DFT results

Formula; Symmetry; System; Theory; Remark; Result
one Re atom on free-standing pristine monolayer InSe; -; -; HSE06+rVV10 on r²SCAN+rVV10 geometries; "the same calculation in r2SCAN+rVV10 missed its lab check; a second code binds it more weakly"; E_bind at the most favourable binding site, free-atom reference, positive when bound 3.59 eV
Hf₀.₅Zr₀.₅O₂:Mg (Pca2₁, 3.12% cation-site substitution, 1.56% of O sites vacant for charge balance); -; Zr₁₆Hf₁₅MgO₆₃ SQS supercell, one configuration, matched to the polar phase's (111) plane at -2% biaxial strain, own lowest-energy orientation; DFT-PBEsol; not checked against measurements; calculated energy gap (counting any defect levels) 3.70 eV
(001)-oriented ferroelectric PbTiO₃ film (P4mm) sandwiched between short-circuited TiN(001) electrodes; -; 17 cation planes thick, ending in TiO2, rock-salt TiN strained to fit the film, abrupt single-domain model; PBEsol with a finer k-mesh on r²SCAN+rVV10 geometries; "the same calculation in r2SCAN+rVV10 missed its lab check; the electrode is strained by up to 8.1%; sensitive to the k-mesh; carriers spilled into the film in r2SCAN+rVV10, so barriers and fields reflect a pinned band edge, not the interface; includes any change in the interface's bonding"; ΔΦ_B for electrons (P away from electrode − P toward electrode) 0.69 eV
c-Si; -; sulfur–chlorine defect pair (S_{Si}–Clᵢ), charge 0, spin 1/2, about Cs symmetry, nucleus: Si with 4 Si at 2.34 to 2.36 Å, 3.44 Å from the atom with the most spin, mean of 2 alike; PBEsol on HSE06 geometries; -; atomic spin population (Voronoi partitioning) 0.020 electrons
amorphous InGaZnO₄ cooled from the melt at 3 K/ps; -; In atom (bonded to 6 O at 2.11 to 2.45 Å), no defects, quench #8; r²SCAN with semicore states; "such values missed their lab check, which had only other elements; a learned potential made the glass"; ¹¹⁵In quadrupolar coupling constant C_Q 243 MHz
reaction SiI₄(g) → SiI₃(g) + I(g); -; -; CCSD(T)//ωB97X-D3(BJ); not checked against measurements; D_0 2.73 eV
NH₂/OH/NH-terminated amorphous Si₂N₂O (1.7, 3.4 and 3.4 groups/nm², respectively); -; reaction N-H* + MoF6 → N-MoF5* + HF, lateral cell area: 1.18 nm²; rev-vdW-DF2//r²SCAN+rVV10; "r2SCAN+rVV10 missed its lab check on barriers; includes a surface proton's move; its edge-sharing tetrahedra may be unusually reactive; one patch of a glass that a learned potential made; the slab has a lower form"; activation energy from the adsorbed state 1.08 eV
the reaction CH3CHCH* → CH3CCH* + H* on W(110); -; -; RPBE//rev-vdW-DF2; the saddle is mainly another motion than the bond's breaking; barrier height from the adsorbed reactant to the transition state 0.05 eV
tetragonal BaTiO3; P4mm; interstitial Mo; DFT-HSE06; "the perfect host is probably unstable at 0 K; a lower state may be missing; less sure for a partly filled d or f shell; an unsure finite-size correction; the host's gap is unsure; this method missed its lab check"; "trap level E_t − E_v (5+/6+) 1.41 eV; trap depth E_c − E_t (5+/6+) 1.95 eV"
adsorbed NH₂ on Mo(110) with preadsorbed Cl at 8.9 atoms/nm²; -; simulation cell of 1.12 nm² in the surface plane; r²SCAN+rVV10//rev-vdW-DF2; the same calculation in rev-vdW-DF2 missed its lab check on clean surfaces; "formation energy w.r.t. NH₃(g) + H₂(g) -0.05 eV; ΔΔE_ads vs. clean surface (positive = weaker binding) 1.25 eV"
thermal ALD of TaSi2 on Si-terminated TaSi2(10-12) from Ta((CH3)3CN)(N(CH3)2)3, then SiCl4, then H2; -; doses: 10 Pa for 2 s then 100 Pa for 10 s then 100 Pa for 10 s, with 5 s purges; a mean-field microkinetic model on optB88-vdW//rev-vdW-DF2 (worse than guessing on published processes); "this model missed its lab check; growth from the precursor alone may be false; the model has no sink for the precursor's carbon, so any that stays limits growth; saturation is unsure, as dense layers rebuild the surface; no growth of TaSi2, with solid Si3N4 favoured; that may be false, as this functional puts deposition too far uphill; the precursor alone deposits more if its residues can form a compound; not yet steady"; "net Si deposition per ALD cycle at 300 °C 0.00 atoms/nm²; net Ta deposition per ALD cycle at 300 °C 0.00 atoms/nm²"
gaseous Mo(MeCp)(CO); -; name: carbonyl(methylcyclopentadienyl)molybdenum; ωB97M-V//ωB97X-D3(BJ); a ground state's spin is unsure; "electronic energy of the sextet relative to the doublet 0.14 eV; electronic spin-state splitting E_quartet − E_doublet 0.27 eV"